First-principles data

HISS run on germanium in place of silicon close to where SiO2 meets the polar surfaces of the 4H polytype of SiC, 1.4 Å into the 4H-SiC from interface 2, the C face, (000-1), of 4H-SiC against SiO2, at a site bonded to 4 C, Fermi level at the VBM of 4H-SiC, against Ge and Si (remark: one site in one model; not checked against measurements) finished: formation energy, charge state 0 = 1.36 eV
HSE06 run on interstitial O atom in the vicinity of the a-ZrO2/a-Al2O3 interface, 5.3 Å into the amorphous ZrO2 from interface 1, bonded to 1 O + 2 Zr at charge +2, bonded to 3 Zr at charge -2, Fermi level at the VBM of amorphous ZrO2, against O2 molecules (remark: one site in one model; the defect moves or rebonds away from this site; not checked against measurements) finished: formation energy, charge state +2 = -1.62 eV
HSE06 run on F_O defect in amorphous InGaZnO4, O site with Zn–O = 1.96 Å and In–O = 2.03, 2.08 Å before defect formation, EF = E_CBM, chemical potentials from ½F2 and ½O2 (remark: a learned potential made the glass; not checked against measurements; one site in one model) finished: formation energy of the defect in the +1 charge state = -0.93 eV
HISS run on Al vacancy near the interface of pseudomorphic Al0.25Ga0.75N on GaN(0001), 1.6 Å into the Al0.25Ga0.75N from interface 1, the Ga face, (0001), of GaN against Al0.25Ga0.75N, at a site bonded to 4 N, Fermi level at the VBM of GaN, against fcc Al (remark: one site in one model; a broken-symmetry spin state; a hybrid's energy for a metal is a doubtful reference; not checked against measurements) finished: formation energy, charge state +1 = 8.59 eV
HISS run on interstitial O atom in the vicinity of the a-HfO2/a-InGa3Zn2O8 interface, 1.0 Å into the amorphous InGa3Zn2O8 from interface 2, bonded to 1 Hf + 1 In + 2 O at charge +2, bonded to 2 Hf + 1 In at charge -2, Fermi level at the VBM of amorphous InGa3Zn2O8, against O2 molecules (remark: one site in one model; not converged with the cell's size; not checked against measurements) finished: formation energy, charge state +2 = -1.67 eV
optB88-vdW//rev-vdW-DF2 run on N atom adsorbed on Rh(111) at a CO precoverage of 9.9 nm⁻², A = 1.01 nm² (remark: the same calculation in rev-vdW-DF2 missed its lab check on clean surfaces) finished: formation energy referenced to gas-phase NH3 and H2 = 1.01 eV, E_ads − E_ads(clean surface), positive if weaker = 0.65 eV
HISS run on W vacancy (V_W) close to the interface between amorphous HfO2 and the underlying monolayer WS2, 3.1 Å into the monolayer WS2 from interface 2, at a site bonded to 6 S, Fermi level at the VBM of monolayer WS2, against bcc W (remark: one site in one model; the carrier is trapped on other atoms nearby; not converged with the cell's size; a hybrid's energy for a metal is a doubtful reference; not checked against measurements) finished: formation energy, charge state +1 = 6.93 eV
r2SCAN run on an O vacancy near the interface of amorphous HfO2 on amorphous In2O3, 5.4 Å into the amorphous HfO2 from interface 1, at a site bonded to 2 Hf, Fermi level at the VBM of amorphous In2O3, against O2 molecules (remark: one site in one model; not checked against measurements) finished: formation energy, charge state +1 = 4.02 eV, formation energy, charge state 0 = 6.31 eV
rev-vdW-DF2 run on SiH2CH3 on the CH2CHCH2-modified NiSi2(111) slab (silicon termination, initial CH2CHCH2 surface density 5.2 per nm²), A = 1.15 nm² (remark: this method missed its lab check on clean surfaces; the surface itself rearranges; the layer has a lower arrangement that the search missed; the search may have missed a lower arrangement of the layer) finished: ΔE_form with CH4, SiH4 and H2 gases as the energy reference = 0.17 eV, E_ads − E_ads(clean surface), positive if weaker = 0.67 eV
rev-vdW-DF2 run on CH2CH2OH(ads) on Ir(111) with an initial EtCp coverage of 1.9 per nm², A = 1.61 nm² (remark: this method missed its lab check on clean surfaces) finished: ΔE_form with CH4, H2O and H2 gases as the energy reference = 1.37 eV
HISS run on O at an interstitial site near the interface between (0001)-oriented 4H-SiC and its Al2O3 overlayer, 0.5 Å into the amorphous Al2O3 from interface 2, the C face, (000-1), of 4H-SiC against Al2O3, bonded to 3 Al at charge 0, bonded to 4 Al at charge -2, Fermi level at the VBM of 4H-SiC, against O2 molecules (remark: one site in one model; includes a wider rearrangement of the stack; the defect moves or rebonds away from this site; its depth differs with its charge; not checked against measurements) finished: formation energy, charge state -2 = 0.66 eV
optB88-vdW//rev-vdW-DF2 run on C adatom on Mo(321) precovered with 9.0 C atoms per nm², A = 1.11 nm² (remark: the same calculation in rev-vdW-DF2 missed its lab check on clean surfaces; the surface itself rearranges; the search may have missed a lower arrangement of the layer; may include a further rebuilding of the surface) finished: formation energy referenced to gas-phase CH4 and H2 = 0.90 eV, E_ads − E_ads(clean surface), positive if weaker = -0.13 eV
HSE06 (relaxed in HSE06) run on F interstitial in amorphous In-Ga-O (In:Ga = 1:5), site where it relaxes to a fluoride ion in the -1 charge state, F coordinated to Ga (1.83 Å) and In (2.15 Å), Fermi level at the CBM, relative to ½F2 (remark: a learned potential made the glass; not checked against measurements; one site in one model) finished: formation energy of the defect in the -1 charge state = -3.27 eV
r2SCAN+rVV10//rev-vdW-DF2 run on adsorbed CH3C(C)NH on Pt(111) (remark: the same calculation in rev-vdW-DF2 missed its lab check) finished: ΔE_form with CH4, NH3 and H2 gases as the energy reference = 3.14 eV
RPBE//rev-vdW-DF2 run on CH2CHCH on η2-CuAl(001), Al/Cu termination, axes chosen so that b < c < a (remark: the same calculation in rev-vdW-DF2 missed its lab check) finished: formation energy referenced to gas-phase CH4 and H2 = 3.52 eV
HSE06 run on Ga on Al's site near the interface of amorphous Al2O3 on amorphous InGa3Zn2O8, 2.0 Å into the amorphous Al2O3 from interface 2, at a site bonded to 4 O, Fermi level at the VBM of amorphous InGa3Zn2O8, against α-Ga and fcc Al (remark: one site in one model; a hybrid's energy for a metal is a doubtful reference; not checked against measurements) finished: formation energy, charge state +1 = 1.96 eV, formation energy, charge state 0 = 2.91 eV
DD-PBE0 run on O interstitial in amorphous In-Zn-O (In:Zn = 5:1), site that relaxes to a peroxide ion in charge state 0, with one O bonded to In at 2.26 and 2.33 Å and the second O to Zn at 2.06 Å and In at 2.29 and 2.36 Å, EF = E_CBM, μ referenced to ½O2 (remark: a learned potential made the glass; not checked against measurements, and a related check on crystals missed; one site in one model; includes a lasting rearrangement of the glass) finished: formation energy of the defect in the -2 charge state = -1.19 eV
optB88-vdW//rev-vdW-DF2 run on Al(CH3)Cp adsorbed on Al-terminated D023-ZrAl3(110) (remark: the same calculation in rev-vdW-DF2 missed its lab check; some starts fell apart, so it may be short-lived) finished: formation energy E_f with respect to solid aluminum and gaseous CH4 and H2 = 5.16 eV
HISS run on In occupying one Al site near the interface between (001)-oriented bixbyite In2O3 and an amorphous Al2O3 overlayer, 0.9 Å into the amorphous Al2O3 from interface 1, at a site bonded to 4 O, Fermi level at the VBM of bixbyite In2O3, against tetragonal In and fcc Al (remark: one site in one model; a hybrid's energy for a metal is a doubtful reference; not checked against measurements) finished: formation energy, charge state 0 = 4.68 eV
RPBE//rev-vdW-DF2 run on SiI2OCH(CH3)2 adsorbed on Si/Ti-terminated C54-TiSi2(131) (axes a < b < c) (remark: the same calculation in rev-vdW-DF2 missed its lab check; some starts fell apart, so it may be short-lived) finished: formation energy relative to CH4(g), H2O(g), SiH4(g), HI(g) and H2(g) = -0.43 eV
HISS run on interstitial O near the interface of HfO2/SiO2 on Si(001), 1.6 Å into the amorphous HfO2 from interface 2, the first interface of SiO2 with HfO2, bonded to 4 Hf at charge -2, Fermi level at the VBM of Si, against O2 molecules (remark: one site in one model; not checked against measurements) finished: formation energy, charge state -2 = -2.13 eV
RPBE//rev-vdW-DF2 run on SiH2Cl(ads) on Si-terminated t-WSi2(112) with preadsorbed Si (9.6 nm⁻²), A = 1.24 nm² (remark: the same calculation in rev-vdW-DF2 missed its lab check on clean surfaces; the surface itself rearranges) finished: ΔE_form with SiH4, HCl and H2 gases as the energy reference = -0.93 eV, E_ads − E_ads(clean surface), positive if weaker = 0.27 eV
optB88-vdW//rev-vdW-DF2 run on OOH on CO-precovered Ru(0001) (9.8 CO/nm²), A = 1.02 nm² (remark: the same calculation in rev-vdW-DF2 missed its lab check on clean surfaces; an adsorbed state may be short-lived) finished: formation energy referenced to gas-phase H2O and H2 = 2.45 eV
HSE06 run on interstitial O near the interface of ZrO2/SiO2 on Si(001), 1.5 Å into the amorphous SiO2 from interface 3, the second interface of SiO2 with ZrO2, bonded to 1 O + 1 Si at charge 0, bonded to 2 Si at charge -2, Fermi level at the VBM of Si, against O2 molecules (remark: one site in one model; not converged with the cell's size; not checked against measurements) finished: formation energy, charge state -1 = 0.71 eV, formation energy, charge state -2 = -0.58 eV